| Compound | Symmetry | Case | Functional | Average lattice constant a (per host unit cell) [angstrom] |
|---|---|---|---|---|
| Cu | Fm-3m | ordered alloy with La substituting for 1 of 16 Cu atoms, Cu15La cell with Im-3m symmetry, no net charge | DFT (PBEsol) | 3.702 |
| W | Im-3m | ordered alloy with In on 1 of 16 W sites, neutral W15In cell of symmetry Pm-3m | RPBE | 3.212 |